We ran r²SCAN on the (111) surface of Cs2Te3 (Cmc21) and found that its surface energy γ is 0.16 J m⁻².
In experiments on Si (Fd-3m), the surface energy is 1.23 J/m² ((111) face, fracture surface energy). We ran r²SCAN on the (111) surface of Si (Ia-3) and found that its surface energy γ is 1.28 J m⁻².
We ran r²SCAN on the (111) surface of Pt3Ga7 (Im-3m) and found that its surface energy γ is 0.98 J m⁻².
We ran r²SCAN on In16O17(31-2) surface (Cm) and found that its surface energy γ is 0.70 J m⁻².
When Lu2O7Si2(110) surface (C2/m) is calculated with r²SCAN, the surface energy γ is 1.16 J m⁻².
When LuNdO6Sc2(001) surface (Pmc21) is calculated with r²SCAN, the surface energy γ is 1.40 J m⁻².
When CsCuHfTe3(130) surface (Cmcm) is calculated with r2SCAN+rVV10, the surface energy γ is 0.40 J m⁻².
When As2Br2Zn(0001) surface (R-3m) is calculated with r2SCAN+rVV10, the surface energy γ is 0.12 J m⁻².
We ran r2SCAN+U on Ca3O6W(010) surface (Pc) and found that its surface energy γ is 1.24 J m⁻².
We ran r²SCAN on BeC3MgSi2(20-21) surface (P63/mmc) (remark: may be polar) and found that its surface energy γ is 2.18 J m⁻².
When Al6Ca2Cu3Zn8(01-12) surface (R-3m) is calculated with GGA-PBEsol, the surface energy γ is 1.27 J m⁻².
When Ba3HfS9Ta2(10-10) surface (P63/mmc) is calculated with r²SCAN, the surface energy γ is 0.52 J m⁻².
When F4GaH2K2Na(001) surface (I4/mmm) is calculated with r2SCAN+rVV10, the surface energy γ is 0.53 J m⁻².
We ran GGA-PBEsol on Ir5Li3NiZn(31-1) surface (Cm) (without spin polarization) and found that its surface energy γ is 2.03 J m⁻².
When kesterite Ag2FeS4Sn(102) surface is calculated with r²SCAN (remark: may be polar), the surface energy γ is 0.47 J m⁻².
We ran r2SCAN+rVV10 on F4N2O2Zn(010) surface (P21/c) and found that its surface energy γ is 0.32 J m⁻².